PET-MAD-S 1.6 (machine-learned potential) gives a sheet of HfNbS2Te2 [P2/m] (1 layer) (remark: doubtful: it includes the strain energy of another functional's geometry) a formation energy of -1.10 eV atom⁻¹.
PET-OMat-S (machine-learned potential) gives TaRu₃Co₂Al₄ [Amm2] a formation energy of -0.61 eV atom⁻¹.
r²SCAN predicts that Ti₂CoZn [P4/mmm] has a formation energy of -0.23 eV atom⁻¹.
HSE06 predicts that MgSc3S [Pm-3m] has a formation energy of -0.79 eV atom⁻¹.
vdW-DF-cx predicts that Sc₂O [I4₁/amd] (remark: doubtful: it includes the strain energy of another functional's geometry) has a formation energy of -2.20 eV atom⁻¹.
optB86b-vdW predicts that Mg5Rh4Ga2 [P-1] (remark: doubtful: it includes the strain energy of another functional's geometry) has a formation energy of -0.50 eV atom⁻¹.
HSE06 predicts that CsGeBiBr₆ [P312] has a formation energy of -1.06 eV atom⁻¹.
rSCAN gives Ti₃Fe₃AsP₂ [P6̄2m] (remark: doubtful: it includes the strain energy of another functional's geometry) a formation energy of -0.84 eV atom⁻¹.
OFR2 gives HfAu5 [Cmmm] (remark: doubtful: it includes the strain energy of another functional's geometry) a formation energy of -0.27 eV atom⁻¹.
TM gives orthorhombic La2CoO4 [Cmce] (remark: doubtful: it includes the strain energy of another functional's geometry) a formation energy of -2.78 eV atom⁻¹.
PBEsol gives Ta₃V₃Si₂Ge [P6̄] a formation energy of -0.53 eV atom⁻¹.
r²SCAN predicts that TiPtIn [P-62m] has a formation energy of -0.69 eV atom⁻¹.
LAK predicts that In₆P₂As₃Sb [Pmm2] (remark: doubtful: it includes the strain energy of another functional's geometry) has a formation energy of -0.41 eV atom⁻¹.
PBEsol predicts that Fe₃Co₂PtNi₆ [Pm] has a formation energy of -0.05 eV atom⁻¹.
vdW-DF3-opt1 predicts that ordered Hf₁.₅Zr₁.₅In₄ [Amm2] (remark: doubtful: it includes the strain energy of another functional's geometry) has a formation energy of -0.13 eV atom⁻¹.
r2SCAN+D3(BJ) gives H₃GaNF₃ [Aem2] (remark: doubtful: it includes the strain energy of another functional's geometry) a formation energy of -1.74 eV atom⁻¹.